formula; space group; case; method; remark; result
Ga7Te10; R32; Mn substituting for Ga (site 1 of 3), 1 in 14; r2SCAN; -; "lattice constant a 14.65 Å; lattice constant c 18.02 Å; mean distance from the doped site to its 4 nearest neighbours 2.689 Å; change in volume per atom 0.697 %"
As2SiSr; -; (110)-cut slab, ≈10-Å-thick layer with the outermost As substituted by P, indices in the ordered crystal's lattice basis; r2SCAN; -; electron affinity 2.9 eV
Hf4Zr2CO2; C2/m; -; r2SCAN; -; formation energy -1.5 eV per atom
BaCu2Sb2Se6; P-1; (010) surface, 13.6 Å film; HSE06; -; ionization energy 5.8 eV
CuSbTe; P2_13, #198; P dopant on a Te site (P_Te), 1/8 substitution; HSE06; -; substitution energy 0.6 eV
Mo2Nb2O11; R-3m, #166; 2D sheet, 2-layer; rVV10; -; cleavage energy 0.5 J/m²
Cu2GeS3TeZn; Cm, #8; neutral Zn antisite on the Te site (Zn_Te), relative to the pure elements, supercell of 32 atoms; LDA; doubtful: it includes the strain energy of another functional's geometry; formation energy 1.7 eV
AlCuPt2; Pmmm, #47; neutral vacancy on the Cu sublattice (V_Cu), 32-atom supercell; r2SCAN; -; density of states within about 0.4 eV of the Fermi level 0.261 states/eV per atom